Computed values

Ni3V (#59), (100) face, slab thickness = 4.0 Å by r²SCAN => DOS near E_F (about ±0.2 eV) 1.155 states/eV per atom